At the DFT-r2SCAN level, a C vacancy close to the SiO2/4H-SiC interface, SiO2 covering both polar faces of the 4H-SiC (3.1 Å into the 4H-SiC from interface 2, the C face, (000-1), of 4H-SiC against SiO2, at a site bonded to 4 Si) (remark: one site in one model; shallow levels aren't counted; the carrier is trapped on other atoms nearby) shows a trap charge state in equilibrium with EF at Ev of 4H-SiC of 2 e and a stable charge q for a Fermi energy at the 4H-SiC conduction-band edge of -2 e.